Compound, Symmetry, System, Method, Remark, Result
β-MoSi2, P6222, interstitial Cu, HSE06, this charge state isn't settled, minimum Cu–Si interatomic distance in charge state -1 2.08 Å
4H-silicon carbide, No. 186, "Cu_C defect, Wyckoff 2a site, 4-fold coordinated by Si, mean neighbour distance 1.89 Å", r2SCAN, this charge state isn't settled, minimum Cu–Si interatomic distance in charge state 0 2.11 Å; copper displacement from the lattice site in the 0 charge state 0.01 Å; minimum Cu–Si interatomic distance in charge state -1 2.06 Å; copper displacement from the lattice site in the -1 charge state 0.27 Å